Formula, Symmetry, Theory, Result
Sc2Ru3Si, P63/mmc, DFT-r2SCAN, net magnetic moment μ 0.30 μ_B/atom
CaGdO(BO3), #62, DFT-HSE06, theoretical minimum direct energy gap 5.82 eV
Rb2AuInI6, P1, r2SCAN+rVV10, ΔE_f -0.92 eV/atom
Ta4Ga2N, #55, DFT-r2SCAN, shortest Ta–N distance 2.16 Å; shortest Ga–Ga distance 2.65 Å
Cs2LiCaBr5, #36, r2SCAN+rVV10, hull distance 24 meV per atom; cohesive energy 3.50 eV/atom; theoretical density 3.69 g/cc
G-phase Nb6Fe16Si7, -, DFT-r2SCAN, "4d orbital population per Nb atom (occupied states) 4.3; niobium 4d band centre (filled states only, Fermi level at zero) -2.29 eV; 3d orbital population per Fe atom (occupied states) 6.8; iron 3d band centre (filled states only, Fermi level at zero) -2.72 eV; 3p orbital population per Si atom (occupied states) 3.2; silicon 3p band centre (filled states only, Fermi level at zero) -4.37 eV"
Pd5GeAs, #123, DFT-r2SCAN, "4d orbital population per Pd atom (occupied states) 9.3; palladium 4d band centre (filled states only, Fermi level at zero) -3.45 eV; 4s orbital population per Ge atom (occupied states) 1.5; germanium 4s band centre (filled states only, Fermi level at zero) -9.10 eV; 4p orbital population per Ge atom (occupied states) 2.6; germanium 4p band centre (filled states only, Fermi level at zero) -4.47 eV"
Cs2(UO2)2(SO4)3, #113, DFT-r2SCAN, theoretical VBM–CBM gap 2.49 eV
Y3AuS, #62, r2SCAN+rVV10, density of states at the Fermi level 0.43 per eV per atom
CaRu2GeN, Cmcm, DFT-r2SCAN, real permittivity ε′ at 633 nm 3.6; Im(ε) at 633 nm 25
NpHICl, #160, r2SCAN+rVV10, net magnetic moment μ 0.00 μ_B/atom
SrCa2MgAg4, #166, DFT-r2SCAN, "ω_p 4.28 eV; Fermi velocity v_F (rms) 5.67 ×10⁵ m/s; bulk resistivity × electron mean free path 16.9 ×10⁻¹⁶ Ω m²; min. plasma freq. 4.06 eV; ω_p,max 4.38 eV; figure of merit ρλ along the optimal transport axis 15.9 ×10⁻¹⁶ Ω m²"
Sc4Ir3Zn, R-3m, DFT-r2SCAN, lightness (L*) 76; colour parameter a* 2; yellowness (b*) 19; C* value in CIELAB color space 19
SrTh(CN2)3, #146, DFT-r2SCAN, average Bader charge of Sr 1.65 e; average Bader charge of Th 2.74 e; average Bader charge of C 1.80 e; average Bader charge of N -1.63 e
Ca4AuBi2, #166, r2SCAN+rVV10, Ca 3d partial density of states at the Fermi level per eV per Ca atom 0.58; Au 5d partial density of states at the Fermi level per eV per Au atom 0.015; Bi 6s partial density of states at the Fermi level per eV per Bi atom 0.057; Bi 6p partial density of states at the Fermi level per eV per Bi atom 0.059
C18H9BF10N2, #2, r2SCAN+rVV10, average Bader volume per C atom 8.8 Å^3; average Bader volume per H atom 5.9 Å^3; average Bader volume per B atom 2.2 Å^3; average Bader volume per N atom 13.3 Å^3; average Bader volume per F atom 14.9 Å^3